{"compound": "Nb2Mo3", "space_group": "C2/m", "system": "+2% uniaxial strain along [100], other dimensions held", "method": "DFT-PBEsol", "density of electronic states g(E) within roughly 0.2 eV on either side of the Fermi level [states/eV per atom]": 0.556, "total energy per atom referenced to zero strain [meV atom⁻¹]": 6.499, "longitudinal stress in uniaxial tension (+) or compression (−) [GPa]": 6.268}
{"compound": "VW", "space_group": "Cmmm", "method": "DFT-PBE", "density of electronic states g(E) within roughly 0.2 eV on either side of the Fermi level [states/eV per atom]": 0.912, "avg. Fermi velocity vF [10⁵ m/s]": 4.882}
{"compound": "monoclinic Cu2Tl2SSe3", "space_group": "C2, No. 5", "method": "DFT (LDA)", "remark": "doubtful", "density of electronic states g(E) within roughly 0.2 eV on either side of the Fermi level [states/eV per atom]": 0.081}
{"compound": "trigonal MnRuCo2Pb2", "space_group": "P-3m1, No. 164", "system": "uniaxially strained by -0.75% along [1-100]", "method": "DFT-PBEsol", "density of electronic states g(E) within roughly 0.2 eV on either side of the Fermi level [states/eV per atom]": 0.561, "electron spin polarization in an energy window around EF [%]": 23.70, "highest spin moment of any atom [μB]": 3.477}
{"compound": "trigonal Li2F", "space_group": "P-3m1, No. 164", "system": "lattice parameters set to Ag2F values", "method": "DFT (r2SCAN)", "density of electronic states g(E) within roughly 0.2 eV on either side of the Fermi level [states/eV per atom]": 0.131}
{"compound": "orthorhombic TaWRe2P4", "space_group": "Amm2, No. 38", "method": "AM05", "density of electronic states g(E) within roughly 0.2 eV on either side of the Fermi level [states/eV per atom]": 0.490}
{"compound": "Nb2AlC MAX phase", "space_group": "P63/mmc", "system": "at 6 GPa", "method": "DFT-PBE", "density of electronic states g(E) within roughly 0.2 eV on either side of the Fermi level [states/eV per atom]": 0.386}
{"compound": "cubic Tl3CeF6", "space_group": "Fm-3m, No. 225", "system": "at 0.5 GPa", "method": "DFT-PBEsol", "density of electronic states g(E) within roughly 0.2 eV on either side of the Fermi level [states/eV per atom]": 0.475, "electron spin polarization in an energy window around EF [%]": 61.00, "highest spin moment of any atom [μB]": 0.645}
{"compound": "hexagonal WCoGe", "space_group": "P-62m, No. 189", "system": "biaxially strained by -3% in the (10-10) plane, cell otherwise fixed", "method": "DFT-PBEsol", "density of electronic states g(E) within roughly 0.2 eV on either side of the Fermi level [states/eV per atom]": 1.206, "highest spin moment of any atom [μB]": 0.000, "mean in-plane stress (negative in compression) [GPa]": -19.34}
{"compound": "monoclinic NbMoS4", "space_group": "Pm, No. 6", "method": "optB88-vdW", "density of electronic states g(E) within roughly 0.2 eV on either side of the Fermi level [states/eV per atom]": 0.507}
{"compound": "rhombohedral Zr5Al2C3", "space_group": "R-3m, No. 166", "method": "SCAN", "density of electronic states g(E) within roughly 0.2 eV on either side of the Fermi level [states/eV per atom]": 0.258}
{"compound": "rhombohedral IrAl3", "space_group": "R-3m, No. 166", "method": "DFT (r2SCAN)", "density of electronic states g(E) within roughly 0.2 eV on either side of the Fermi level [states/eV per atom]": 0.371}
{"compound": "trigonal ReSSe", "space_group": "P-3m1, No. 164", "method": "PBE+D3(BJ)", "density of electronic states g(E) within roughly 0.2 eV on either side of the Fermi level [states/eV per atom]": 0.640}
{"compound": "orthorhombic CoAuSi2", "space_group": "Pmn2_1, No. 31", "system": "uniaxially strained by -1.2% along [100]", "method": "DFT-PBEsol", "density of electronic states g(E) within roughly 0.2 eV on either side of the Fermi level [states/eV per atom]": 0.367}
{"compound": "trigonal CdGeN2", "space_group": "P3m1, No. 156", "system": "at 3 GPa", "method": "DFT-PBE", "density of electronic states g(E) within roughly 0.2 eV on either side of the Fermi level [states/eV per atom]": 0.124}
{"compound": "1T-TaSe2", "space_group": "P-3m1", "system": "-1% biaxial strain in the (0001) plane", "method": "DFT (LDA)", "density of electronic states g(E) within roughly 0.2 eV on either side of the Fermi level [states/eV per atom]": 0.472, "avg. Fermi velocity vF [10⁵ m/s]": 6.017}
{"compound": "tetragonal IrMn", "space_group": "P4/mmm, No. 123", "system": "uniaxially strained by +1.5% along [110]", "method": "DFT (LDA)", "density of electronic states g(E) within roughly 0.2 eV on either side of the Fermi level [states/eV per atom]": 1.181, "avg. Fermi velocity vF [10⁵ m/s]": 4.388, "electron spin polarization in an energy window around EF [%]": -0.08, "total energy per atom referenced to zero strain [meV atom⁻¹]": 3.357, "longitudinal stress in uniaxial tension (+) or compression (−) [GPa]": 5.973}
{"compound": "MoSnS4", "system": "two-dimensional crystal, lattice parameters set to ZrSnS4 values", "method": "DFT (LDA)", "remark": "doubtful", "density of electronic states g(E) within roughly 0.2 eV on either side of the Fermi level [states/eV per atom]": 0.391}
{"compound": "L12 Ni3Si", "method": "DFT-PBEsol", "remark": "doubtful", "density of electronic states g(E) within roughly 0.2 eV on either side of the Fermi level [states/eV per atom]": 0.476}
{"compound": "W2IrCu", "space_group": "Pmm2", "system": "on the lattice of W2IrPt", "method": "DFT-PBEsol", "density of electronic states g(E) within roughly 0.2 eV on either side of the Fermi level [states/eV per atom]": 0.692, "avg. Fermi velocity vF [10⁵ m/s]": 3.837}
{"compound": "orthorhombic TiTaN", "space_group": "Cmmm, No. 65", "method": "PW91", "density of electronic states g(E) within roughly 0.2 eV on either side of the Fermi level [states/eV per atom]": 0.553}
{"compound": "ScGaO3", "space_group": "Pm-3m", "method": "revPBE", "density of electronic states g(E) within roughly 0.2 eV on either side of the Fermi level [states/eV per atom]": 1.000, "Voigt–Reuss–Hill shear modulus [GPa]": 21.13, "Hill-averaged Young's modulus [GPa]": 59.20, "c11 [GPa]": 188.7, "c12 [GPa]": 54.60, "c44 [GPa]": 7.17}
{"compound": "Pd2AgRu", "space_group": "Fm-3m", "method": "DFT-PBEsol", "density of electronic states g(E) within roughly 0.2 eV on either side of the Fermi level [states/eV per atom]": 1.050, "avg. Fermi velocity vF [10⁵ m/s]": 2.250, "electron spin polarization in an energy window around EF [%]": -35.24, "highest spin moment of any atom [μB]": 1.821}
{"compound": "orthorhombic TiTaNbN3", "space_group": "Imm2, No. 44", "system": "under biaxial strain of +1.2% in the (010) plane", "method": "DFT (r2SCAN)", "density of electronic states g(E) within roughly 0.2 eV on either side of the Fermi level [states/eV per atom]": 0.352, "total energy per atom referenced to zero strain [meV atom⁻¹]": 5.313, "mean in-plane stress (negative in compression) [GPa]": 7.219}